According to GGA-PBE, hcp Mg (P63/mmc) (-1% biaxial strain in the (0001) plane) has a lowest optical phonon frequency at Γ (imaginary shown as negative) of 148.9 1/cm.
At the GGA-PBEsol level, InGaNAs (No. 156) shows a lowest optical phonon frequency at Γ (imaginary shown as negative) of 39.55 1/cm.
At the GGA-PBE level, open-framework silicon (Si24) (ε_biax = -1.5% in the (001) plane) shows a lowest optical phonon frequency at Γ (imaginary shown as negative) of 56.82 1/cm.
At the LDA level, TeSe (P3221) shows a lowest optical phonon frequency at Γ (imaginary shown as negative) of 41.07 1/cm.
According to PET-OMat-S (machine-learned potential), KLiZrN₂ (potassium lithium zirconium nitride) (No. 115) has a lowest optical phonon frequency at Γ (imaginary shown as negative) of 87.11 1/cm.
At the GGA-PBE level, KSn₂Cl₅ (potassium tin chloride) (No. 140) (pressure: 1 GPa) shows a lowest optical phonon frequency at Γ (imaginary shown as negative) of 31.90 1/cm, an ε_∞ (isotropic average) of 4.212, an orientationally averaged refractive index in the long-wavelength limit of 2.052 and a refractive index difference n_e − n_o of -0.305.
At the GGA-PBE level, GaBP2 (P-4m2) (on the lattice of AlBP2) shows a lowest optical phonon frequency at Γ (imaginary shown as negative) of 168.7 1/cm.
At the PET-OMAD-S (machine-learned potential) level, HfTaSi2 (Cmmm) shows a lowest optical phonon frequency at Γ (imaginary shown as negative) of -51.02 1/cm.
According to r²SCAN, lithium sulphate (Li₂SO₄) (No. 70) has a lowest optical phonon frequency at Γ (imaginary shown as negative) of -123.1 1/cm, an ε_∞ (isotropic average) of 2.430 and an orientationally averaged refractive index in the long-wavelength limit of 1.559. As measured, Li2SO4 (phase not stated) has a refractive index of 1.465 (single value listed).
According to LDA, silicon carbide (SiC) (No. 187) has a lowest optical phonon frequency at Γ (imaginary shown as negative) of 70.99 1/cm.
According to GGA-PBEsol, AgLiCl₂ (silver lithium chloride) (No. 166) (+1% [0001] uniaxial strain) has a lowest optical phonon frequency at Γ (imaginary shown as negative) of 82.34 1/cm.
According to GGA-PBEsol, inverse perovskite Sc₃InN has a lowest optical phonon frequency at Γ (imaginary shown as negative) of 152.9 1/cm.